With ωB97M-V//ωB97X-D3(BJ), we obtain for gaseous CrO2(OH)⁻ (anion of: hydroxodioxochromium) a ground-state spin multiplicity of 3.

With r²SCAN+rVV10, we obtain for the ligand transfer F* + Hacac → acac* + HF, which hands acac to a top Zn atom (originally bonded to 4 F and 1 O) on fluorinated wurtzite ZnO(10-10), with 11.9 F per nm² (1.34 nm² cell) (remark: the surface is metastable, as it has a lower form) a O-Zn distance at the transition state (a bond that the reaction forms) of 1.93 Å, a H-F distance at the transition state (a bond that the reaction forms) of 1.25 Å, a H-O distance at the transition state (a bond that the reaction breaks) of 1.10 Å, a F-Zn distance at the transition state (a bond that the reaction breaks, shorter of two) of 1.95 Å, a F-Zn distance at the transition state (a bond that the reaction breaks, longer of two) of 2.55 Å and a lower bound on the transition state's imaginary frequency of 50 cm-1.

With optB86b-vdW on r²SCAN geometries, we obtain for vacancy-mediated migration of Si in Rh [Fm-3m] (on the Rh sublattice, in a pair with one Rh vacancy) (remark: not checked against measurements) a migration barrier (in all three dimensions) of 1.21 eV, a top of the highest hop in which the guest moves (above the lowest guest-vacancy pair) of 0.40 eV and a solute-vacancy binding energy (positive if they attract) of 0.18 eV.

With binary-encounter-Bethe (BEB) theory on Hartree-Fock orbitals with an ωB97M-V threshold, we obtain for gaseous WI6 (name: tungsten hexaiodide) (remark: not checked against measurements; Hartree-Fock's electronic state may differ from DFT's) a total electron-impact ionization cross section at 10 eV of 1.30 Å², a total electron-impact ionization cross section at 12 eV of 5.11 Å², a total electron-impact ionization cross section at 15 eV of 11.6 Å², a total electron-impact ionization cross section at 20 eV of 20.9 Å², a total electron-impact ionization cross section at 30 eV of 30.6 Å² and a total electron-impact ionization cross section at 50 eV of 35.8 Å².

With hybrid DFT (HSE06), we obtain for SrNi2P4 [Fddd] (r2SCAN-relaxed structure, a < b < c) a ballistic conductance per area (across the (001) plane) of 0.215 ×10¹⁵ S/m², a ballistic conductance per area (across the (100) plane) of 0.255 ×10¹⁵ S/m², a ballistic conductance per area (across the (010) plane) of 0.319 ×10¹⁵ S/m², a ballistic conductance per area (across the (110) plane) of 0.273 ×10¹⁵ S/m², a ballistic conductance per area (across the (101) plane) of 0.254 ×10¹⁵ S/m² and a ballistic conductance per area (across the (011) plane) of 0.304 ×10¹⁵ S/m².

Calculations on an O atom (bonded to 2 In and 1 Zn; 3.46 Å from the defect) at an O vacancy (charge +2; the missing O was bonded to 2 Ga and 1 Zn; nearest metals Zn at 2.3 Å, Ga at 2.5 Å, Ga at 2.7 Å, In at 3.3 Å and Ga at 3.8 Å) in InGaZnO4 (amorphous, low density, 5.24 g/cm³) with DFT (r2SCAN) (remark: such values missed their lab check; a learned potential made the glass; includes a lasting rearrangement of the glass) yield a quadrupole coupling C_Q of ¹⁷O of 3.85 MHz and a field-gradient asymmetry η of 0.66.

With rev-vdW-DF2, we obtain for the RhCl(CO)* → RhCl* + CO* reaction on silicon-terminated MnP-type RhSi(011) (axes b < a < c) (remark: this method puts whole depositions too far uphill) a reaction energy (each species adsorbed separately) of 0.61 eV.

With B2GP-PLYP-D3(BJ)//ωB97X-D3(BJ), we obtain for electron-impact cracking of Rh(CO)3(NO) gas to Rh(CO)2(NO)⁺ + CO + 2e⁻ (remark: not checked against measurements; the double hybrid and the other functionals disagree) a thermochemical threshold energy at 0 K of 10.33 eV.

Calculations on gaseous AlF3(C2H4) (name: (ethylene)trifluoroaluminium) with ωB97M-V without VV10//ωB97X-D3(BJ) (remark: not checked against measurements) yield a mean static electronic polarizability of 6.89 Å³.

With DFT (r2SCAN), we obtain for the O–O complex (O_i–O_i) in quartz (SiO2) [P3221] (charge +1, C1 but nearly C2 symmetry, local vibrational mode: the only one, mainly a stretch of O-O) (remark: its lab check passed, but had no case like this) a harmonic wavenumber of 1708 cm-1 and a harmonic wavenumber (¹⁸O in place of ¹⁶O at both of the defect's O) of 1611 cm-1.

Calculations on a C atom (in CH3; bonded to 3 H, and to Si of the surface) of reacted AlHMe2 (split into CH3Al (on Co and Si), H (on Co and Si) and CH3 (on Si)) on CoSi2(111) without adsorbates, its outer trilayer consisting of one Co plane between two Si planes (coverage 0.91 × 10¹⁴ cm⁻²) with r²SCAN on r²SCAN+rVV10 geometries (remark: other products may be lower) yield a Bader charge of C (ground state) of -0.72 e, a Bader charge of C (with the core hole, counting its charge) of -1.37 e and an adsorbate's gain of Bader electrons with the core hole (which overstates the charge transfer) of 0.42.

With a collision-limit estimate on r²SCAN-D4//PBE0-D3(BJ), we obtain for the gas-phase reaction TiCl3(OiPr) → TiCl3 + OiPr (remark: not checked against measurements) a log10 of an upper bound on the high-pressure rate constant in s⁻¹ (200 °C) of -26.7, a log10 of an upper bound on the high-pressure rate constant in s⁻¹ (300 °C) of -18.7 and a log10 of an upper bound on the high-pressure rate constant in s⁻¹ (400 °C) of -13.0.

Calculations on solid Ni(C7H14NS2)2 (C7H14NS2 has SMILES CCCCN(CC)C(=S)[S-]) (molecular solid, space group: P21/c, formula units per primitive cell: 2) with r²SCAN+rVV10//rev-vdW-DF2 (remark: the same calculation in rev-vdW-DF2 missed its lab check on differences between like compounds; melting and decomposition are ignored; a very soft mode may overstate the entropy and pressure) yield a log10 of the vapor pressure in Pa (25 °C) of -12.6, a log10 of the vapor pressure in Pa (200 °C) of -0.2, a log10 of the vapor pressure in Pa (250 °C) of 1.8, a log10 of the vapor pressure in Pa (300 °C) of 3.4 and a sublimation temperature at a vapor pressure of 1 Torr of 533 K.

With rev-vdW-DF2, we obtain for the reaction CoF* → Co* + F* on Co/Si-terminated CoSi(100) (remark: this method puts whole depositions too far uphill) a reaction energy (each species adsorbed separately) of 0.00 eV.

Calculations on the reaction N-H* + Hf(NMe2)4 → N-Hf(NMe2)3* + HNMe2 (first ligand exchange) on amorphous Si3N4 with 4.3 NH2 and 4.3 NH per nm² (1.16 nm² simulation cell) with r²SCAN+rVV10 (remark: one patch of a glass that a learned potential made) yield a zero-point correction to the transition-state energy (relative to the separated reactants) of -0.10 eV.

With DFT (PBEsol), we obtain for Ni6 cluster adsorbed on the clean (-111) surface of monoclinic HfO2 (best structure from the search, no reaction with the substrate) (remark: the same calculation in r2SCAN+rVV10 missed its lab check; rests on an intact structure that is metastable against reacting with the surface) a binding energy per atom against isolated adatoms (positive if bound) of 1.53 eV and an energy to detach one atom as an isolated adatom of 1.61 eV.

Calculations on an O atom (of a hydroxyl; neighbours Ga at 1.90 Å (which has 4 O), Zn at 1.99 Å (4 O); H at 0.966 Å; 0.97 Å from the defect) at interstitial H (charge +1; as a hydroxyl; nearest metals Ga at 2.4 Å, Zn at 2.5 Å, Zn at 2.6 Å, Zn at 3.1 Å and Ga at 3.2 Å) in amorphous In-Ga-Zn oxide (In:Ga:Zn = 5:1:3) with HSE06 ΔSCF on r²SCAN geometries (remark: a learned potential made the glass; includes a lasting rearrangement of the glass; without the cell's charged background, about 0.2 eV higher per unit of positive charge) yield a core-level O 1s binding-energy shift (relative to its element's mean in the defect-free film) of 1.98 eV.

Calculations on an extra O atom in amorphous Mo2C (mean over cells, without zero-point energy) with PBEsol on rescaled r²SCAN geometries (remark: not checked against measurements; a learned potential made the glass) yield a solution energy at the most stable site (per atom, from triplet O2 gas) of -2.62 eV.

Calculations on the gas-phase reaction TaF4(OEt) → TaF3(OEt) + F with PBE0-D3(BJ) yield a bond dissociation enthalpy at 298 K of 569.7 kJ/mol and a reaction entropy at 298 K and 1 bar of 138 J/(mol K).

Calculations on the C–C complex (C_S–C_S) in 2H-MoS2 [P63/mmc] (2H polytype, at the measured lattice, charge -2, atom: C with 1 C at 1.66 Å and 3 Mo at 2.03 Å, part of the defect) with PBEsol ΔSCF on r²SCAN geometries (remark: such values missed their lab check) yield a core-level C 1s binding-energy shift (relative to C on S's site at charge -2) of 0.61 eV.

Calculations on wz-BeO with a cation-site Mg concentration of 4.17% (0 GPa, Be46Mg2O48 quasirandom supercell, single configuration, one polar domain) with hybrid DFT (HSE06) (remark: not checked against measurements) yield a piezoelectric constant d33 of 1.2 pm/V, a piezoelectric constant d31 of -0.6 pm/V, a piezoelectric constant d15 of -0.5 pm/V and a piezoelectric constant d33,f of a clamped film (along c) of 0.94 pm/V.

With r²SCAN+rVV10, we obtain for wurtzite AlN with Mg on 8.33% of the cation sites and Si on 8.33% of the cation sites ((0001) film at -3% biaxial strain, one quasi-random Al40Mg4Si4N48 cell) a volume per cation site of 19.95 Å³, a c/a ratio of 1.679, a mean internal parameter u of 0.3734 and a mean in-plane stress (positive if tensile) of -15.8 GPa.

Calculations on a Ga atom (bonded to 6 O; 3.22 Å from the defect) at an O vacancy (charge +2; the missing O was bonded to 1 In and 2 Ga; nearest metals Ga at 1.8 Å, In at 2.3 Å, Ga at 2.7 Å, Ga at 2.8 Å and In at 3.2 Å) in amorphous In-Ga oxide (In:Ga = 1:1) with LAK on r²SCAN geometries (remark: such values missed their lab check; a learned potential made the glass; includes a lasting rearrangement of the glass) yield a quadrupole coupling C_Q of ⁷¹Ga of -11.1 MHz.

With ωB97M-V//ωB97X-D3(BJ), we obtain for gas-phase Ru(CO)(NH3) fragmentation yielding Ru(CO) and NH3 (remark: not checked against measurements) a bond dissociation energy at 0 K of 1.16 eV.